Simulation summary

* an O vacancy near the interface of amorphous HfO2 on amorphous SiO2 (model 2), 0.3 Å into the amorphous HfO2 from interface 1, total charge 0, reaction: the O vacancy + H2 → 2 H on its cations: r2SCAN (remark: one path at one site in one model; the H2 is bound to the site; may include a change elsewhere in the stack; the start was held apart, and is no minimum; a doubtful saddle; no saddle lies above both ends; not checked against measurements) E<sub>a</sub> (forward) 0.00 eV
* the reaction Ir(MeCp)(chd)* → Ir(chd)* + (MeCp)* on Ir(111) precovered with 5.6 CO per nm², 1.61 nm² cell, chd: 1,3-cyclohexadiene: harmonic transition-state theory on rev-vdW-DF2 (remark: this method missed its lab check on clean surfaces' barriers; DFT didn't follow the whole path) log10 of the reverse rate coefficient in s⁻¹ per surface site at 300 °C, for unit coverages of the reacting species -17.1
* bare m-HfO<sub>2</sub>(-111) surface, Si atom (in Cl3Si; bonded to 3 Cl, and to Hf of the surface) of the adsorbed product of the step SiCl3* → SiCl2* + Cl* (earlier: Si2Cl6 dissociates at its bond to SiCl3; SiCl3 = trichlorosilyl), adsorption density 0.76 nm⁻²: r2SCAN ΔSCF on r2SCAN+rVV10 geometries (remark: its lab check passed, but had no case like this; the product may have lower forms) E<sub>B</sub>(Si 2p3/2) (adsorbate-free surface E<sub>vac</sub> = 0, calibrated to one experimental line) 106.80 eV
* amorphous SiO2 with 4.1 F per nm², etch step (*O)SiF3 + HF(g) + H2O(g) → *OH + H2O(g) + SiF4(g) (HF breaking the last Si-O back bond, with H2O as the proton's relay; once the site has reacted with 2 HF), at the Si that starts bonded to F at 1.56, F at 1.57, F at 1.57 and O at 1.60 Å, whose 1.60 Å bond breaks, 1.45 nm² cell: r2SCAN+rVV10 (remark: one patch of a glass that a learned potential made; one site of one small amorphous model; the saddle covers only part of the step; the saddle may be that of another motion; the surface is metastable, as it has a lower form; charges from the smooth valence density) net Bader charge on the Si atom involved in the reaction at the transition state 3.30 e, net Bader charge on the F atom involved in the reaction at the transition state -0.84 e
* tetragonal ordered Mg<sub>0.5</sub>Zn<sub>0.5</sub>Se (P-4m2, tetragonal), Re<sub>Mg</sub> center, ordered phase of the alloy: r2SCAN+rVV10 d<sub>min</sub>(Re–Se), q = +3 2.36 Å, Re off-site displacement, q = +3 0.01 Å, d<sub>min</sub>(Re–Se), q = +2 2.39 Å, Re off-site displacement, q = +2 0.01 Å, d<sub>min</sub>(Re–Se), q = +1 2.42 Å, Re off-site displacement, q = +1 0.01 Å
* gas-phase oxidative addition Ru(cymene) + CH3OH → RuH(cymene)(CH3O), cymene: p-cymene: transition-state theory with Eckart tunneling on PBE0-D3(BJ)//ωB97X-D3(BJ) (ωB97X-V for some structures) (remark: the same calculation in ωB97M-V missed its lab check on rates; needs a change of spin, so may be far slower; another path, which needs no crossing of spins, may set the rate; may be far slower at low pressure) log10 of the singlet-channel high-pressure limiting rate coefficient in cm³ molecule⁻¹ s⁻¹ at 100 °C -15.0, log10 of the singlet-channel high-pressure limiting rate coefficient in cm³ molecule⁻¹ s⁻¹ at 200 °C -15.2, log10 of the singlet-channel high-pressure limiting rate coefficient in cm³ molecule⁻¹ s⁻¹ at 300 °C -15.3, log10 of the singlet-channel high-pressure limiting rate coefficient in cm³ molecule⁻¹ s⁻¹ at 400 °C -15.3
* SiH<sub>3</sub>* on Mo(110) with C5H5 preadsorbed at 2.3 nm⁻², cell cross-section 1.75 nm^2: r2SCAN+rVV10//rev-vdW-DF2 (remark: the same calculation in rev-vdW-DF2 missed its lab check on clean surfaces; the clean surface's cell may differ in width) ΔΔE_ads vs. clean surface (positive = weaker binding) -0.14 eV
* rhombohedral YOF, Re<sub>Y</sub> center: HSE06 (remark: spin-orbit coupling matters here, and is left out; less sure for a partly filled d or f shell; the host's gap may be too narrow) transition level ε(+3/+2) measured from the VBM 1.89 eV, transition level ε(+3/+2) measured down from the CBM 4.75 eV, transition level ε(+2/+1) measured from the VBM 3.79 eV, transition level ε(+2/+1) measured down from the CBM 2.85 eV, transition level ε(-1/-2) measured from the VBM 5.51 eV, transition level ε(-1/-2) measured down from the CBM 1.13 eV
* monoclinic Ga<sub>2</sub>O<sub>3</sub>, V<sub>Ga</sub>-S<sub>O</sub> complex, with the Ga site 4-coordinated by O (⟨d⟩ = 1.84 Å) and the O site 3-coordinated by Ga (⟨d⟩ = 1.91 Å), net spin moment 1 μ_B at q = -2, 0 μ_B at q = -3: HSE06 (remark: one charge is never the lowest (negative U); the host also self-traps holes; from an extrapolated curve; such barriers missed their lab check, and real ones can be far lower) classical barrier to hole trapping by the defect in charge state -3, from configuration-coordinate curves 1.19 eV
* ZrO<sub>2</sub>:Sr,W (6.25 and 6.25 cat%, respectively) in the monoclinic P21/c phase, zero stress, one Zr<sub>28</sub>Sr<sub>2</sub>W<sub>2</sub>O<sub>64</sub> special quasirandom structure (SQS): PBEsol (remark: not checked against measurements) energy relative to the polar orthorhombic Pca2_1 phase -34.1 meV per formula unit
* reaction N<sub>2</sub>H<sub>4</sub>* → NH<sub>2</sub>NH* + H* on Ru(0001) precovered with 1.3 COD per nm², 1.59 nm² cell, cod: 1,5-cyclooctadiene: rev-vdW-DF2 (remark: this method missed its lab check on clean surfaces' barriers; any barrier to entering the layer is left out) transition-state energy referenced to the vapor-phase reactant -0.53 eV
* baddeleyite (ZrO<sub>2</sub>), Nb<sub>Zr</sub>-Ge<sub>Zr</sub> complex, lowest-energy structure taken separately for each charge: HSE06 (remark: not checked against measurements) lowest principal elastic dipole moment at charge +1 and E<sub>F</sub> = E<sub>v</sub> (positive sign: defect expands the lattice) -20.4 eV, second-largest principal value of the elastic dipole tensor P<sub>ij</sub> at q = +1 with the Fermi level at the valence band edge (positive sign for expansion) -12.0 eV, maximum eigenvalue of the elastic dipole tensor P<sub>ij</sub> for q = +1 and E<sub>F</sub> = E<sub>VBM</sub> (positive = expansive) -1.4 eV
* a-HfO<sub>2</sub> on a-InGa<sub>3</sub>Zn<sub>2</sub>O<sub>8</sub>, added F atom (bonded to 2 Ga at 1.84 to 2.03 Å with an angle of 136°; 1.7 Å into the amorphous InGa3Zn2O8 from the interface) at an O vacancy with added 2 F (charge 0; 1.4 Å into the amorphous InGa3Zn2O8 from the interface) in a stack: HSE06 ΔSCF (remark: atoms' shifts narrowly missed their lab check; one small model of the interface; includes a wider rearrangement of the stack) F 1s photoelectron binding energy E<sub>b</sub> (from the a-InGa<sub>3</sub>Zn<sub>2</sub>O<sub>8</sub> valence-band top, scale anchored to one experimental line) 682.76 eV
* zinc-blende GaAs, Ga<sub>As</sub>-As<sub>Ga</sub> complex, charge +1, spin 1/2, about Cs symmetry, nucleus: As with 3 As at 2.47 Å and 1 Ga at 2.52 Å, part of the defect, 2.52 Å from the atom with the most spin: HSE06 (remark: probably depends on the cell's size; sensitive to the k-mesh; the isotropic part lacks core polarization; in a test radical the isotropic part was over 25% off the all-electron value) arsenic-75 hyperfine tensor eigenvalue with the smallest absolute value -37.8 MHz, intermediate-magnitude principal value of the ⁷⁵As hyperfine tensor -39.8 MHz, principal HFCC A(⁷⁵As), greatest in magnitude -39.8 MHz
* hydroxylated α-Al2O3(1-102), with 4.1 terminal OH and 4.1 bridging OH per nm², C atom (bonded to H and 2 C; 3.2 Å above the adsorbate-free surface's top heavy atom) of intact adsorbed pyridine, coverage 0.82 per nm²: r2SCAN ΔSCF on r2SCAN+rVV10 geometries (remark: not checked against measurements) core-level C 1s binding-energy shift (relative to C bonded to H and 2 C in gaseous pyridine, 1.39 and 1.39 Å from its heavy neighbours) -0.40 eV, initial-state part of the C 1s shift (relative to C bonded to H and 2 C in gaseous pyridine, 1.39 and 1.39 Å from its heavy neighbours) 0.58 eV, final-state (screening) part of the C 1s shift (relative to C bonded to H and 2 C in gaseous pyridine, 1.39 and 1.39 Å from its heavy neighbours) -0.98 eV
* hexagonal AlN (P6<sub>3</sub>mc, hexagonal), Y_Al at a perfect a-type screw dislocation in the basal plane, Burgers vector 1/3⟨11-20⟩, line along ⟨11-20⟩, core structure: shuffle set, in the middle of a six-membered ring, one defect per 12.4 Å of line: r2SCAN d<sub>min</sub>(Y–X) in bulk, X = any neighboring atom, charge state 0 2.16 Å, q_Löwdin(Y), bulk, defect charge 0 1.02 e, ΔV<sub>rel</sub> (bulk, q = 0) 12.8 Å^3
* (0001)-oriented wurtzite-phase ZnO, surface-hydroxylated to 5.6 bridging OH groups/nm², surface O atom (bonded to H and 2 Zn; 0.2 Å above the adsorbate-free surface's top heavy atom; one of 2 alike) beside intact adsorbed pyridine, adsorption density 0.92 nm⁻²: r2SCAN ΔSCF on r2SCAN+rVV10 geometries (remark: the slab has an unscreened polarization field; a bond of the surface opens) final-state term of ΔE<sub>B</sub>(O 1s) relative to the substrate peak 1.04 eV
* low-density amorphous structure of InGaZnO<sub>4</sub> at 5.24 grams per cubic centimetre, Ga atom (neighbours O at 1.79, 1.82 and 1.85 Å; H at 1.84 Å; nearest metal Ga at 3.29 Å; 1.83 Å from the defect) at an O vacancy holding one H (charge 0; as H on metal; the missing O was bonded to 2 Ga and 1 Zn; nearest metals Ga at 1.8 Å, Ga at 1.8 Å, In at 3.0 Å, Zn at 3.1 Å and Zn at 4.0 Å): HSE06 on r2SCAN geometries (remark: a learned potential made the glass; this form is never the stable one in HSE06) s-like net spin within the atom's PAW radius -0.001 electrons, on-site p spin magnetisation within the PAW radius 0.006 electrons, d spin density integrated over the atom's PAW sphere 0.000 electrons
* cubic Al (Fm-3m, cubic), vacancy-mediated migration of titanium, substituting for Al, as a complex with a vacant Al site: optB86b-vdW on r2SCAN geometries (remark: not checked against measurements) migration barrier in all three dimensions 1.50 eV, E<sub>saddle</sub>,max (solute hops) − E<sub>min</sub> (solute–vacancy pair) 1.50 eV, vacancy–solute binding energy, positive for attraction 0.06 eV
* vacant N site near the boundary between Si<sub>3</sub>N<sub>4</sub> and GaN(1-100), site in the amorphous Si<sub>3</sub>N<sub>4</sub> film, 2.5 Å off interface 2, CN = 3 (Si): HSE06 (remark: one site in one model; one charge is only metastable; the glass itself may hold the carrier; this method missed its lab check; includes rebonding) Franck–Condon (vertical) charge transition level, +2 → +1, above the GaN valence band edge 2.50 eV, E(q = +1, geometry of q = +2) − E(q = +1, relaxed geometry) 1.74 eV, ΔQ = (Σ m<sub>i</sub> ΔR_i²)^½ between charge states +2 and +1 4.9 amu^½ Å
* In-Ga-Zn oxide (amorphous, 2:1:2 metal atomic ratio), Ga atom (bonded to 4 O; to 5 O without the defect; 1.89 Å from the defect) at an O vacancy (charge +2; the missing O was bonded to 1 In, 1 Ga and 1 Zn; nearest metals Ga at 1.9 Å, Zn at 2.0 Å, In at 2.6 Å, Ga at 3.3 Å and Ga at 3.3 Å): LAK on r2SCAN geometries (remark: such values missed their lab check; a learned potential made the glass; includes a lasting rearrangement of the glass) ⁷¹Ga C_Q 20.8 MHz
* cubic diamond (C), Sn<sub>C</sub>-Mg<sub>C</sub> complex, charge +1, spin 1/2, about Cs symmetry, nucleus: C with 4 C at 1.52 to 1.55 Å, 2.37 Å from the atom with the most spin, mean of 4 alike: HSE06 ¹³C isotropic hyperfine parameter a<sub>iso</sub> 7.72 MHz, axial component b of the carbon-13 hyperfine tensor (A∥ = a + 2b) 2.48 MHz, Voronoi atomic spin population ρ 0.016 electrons, spin-up minus spin-down s occupation in the atom's PAW sphere 0.001 electrons, spin-up minus spin-down p occupation in the atom's PAW sphere 0.012 electrons
* triclinic ordered GeSe<sub>0.75</sub>S<sub>0.25</sub> (P-1, triclinic), Ru<sub>Ge</sub> center, ordered alloy, site 2i, nearest neighbors S ×1 and Se ×2, mean distance 2.53 Å, μ set to pure-element values: HSE06 (remark: a hybrid suits this metal reservoir poorly; not checked against measurements) formation energy for E<sub>F</sub> in the middle of the band gap 0.12 eV, lowest-formation-energy charge state at midgap 0.00 e, formation energy E<sub>f</sub> of the defect with charge 0 for a Fermi level at the top of the valence band 0.12 eV, formation energy E<sub>f</sub> of the defect with charge -1 for a Fermi level at the top of the valence band 1.22 eV, formation energy E<sub>f</sub> of the defect with charge -2 for a Fermi level at the top of the valence band 2.47 eV
* clean (100)-oriented TiN surface, surface N atom (bonded to 5 Ti, and to Zr of the adsorbate; 0.1 Å above the adsorbate-free surface's top heavy atom) beside the adsorbed product of the step ZrCl4 → ZrCl3* + Cl*, adsorption density 0.86 nm⁻²: r2SCAN ΔSCF on r2SCAN+rVV10 geometries (remark: its lab check passed, but had no case like this; the product may have lower forms) N 1s BE (vs. E<sub>F</sub>, one-point calibration to experiment) 397.63 eV, N 1s relative binding energy (substrate line set to zero) 0.41 eV, N 1s BE shift from the substrate line (initial-state part only) 0.40 eV, final-state term of ΔE<sub>B</sub>(N 1s) relative to the substrate peak 0.01 eV